- clean bixbyite Y2O3(111) surface, surface Y atom (bonded to 5 O, and to Cl of the adsorbate; 0.8 Å below the adsorbate-free surface's top heavy atom; one of 3 alike) beside reacted MoO2Cl2 (split into ClMoO2 (on O and Y) and Cl (on Y)), 0.52 nm⁻² coverage: PBEsol ΔSCF on r2SCAN+rVV10 geometries (remark: its lab check passed, but had no case like this; other products may be lower; less sure for a transition metal in a compound) binding energy offset of the yttrium 3d5/2 photoemission peak from the substrate's own peak 0.12 eV
- (101) face of alpha-cristobalite SiO2 carrying 4.9 hydroxyls per square nanometre as single silanols, Y atom (bonded to 15 C, and to O of the surface) of intact adsorbed Y(MeCp)3, 0.61 nm⁻² coverage: PBEsol ΔSCF on r2SCAN+rVV10 geometries (remark: not checked against measurements; less sure for a transition metal in a compound) core-level Y 3d5/2 binding-energy shift (relative to Y bonded to 15 C in gaseous Y(MeCp)3) -0.38 eV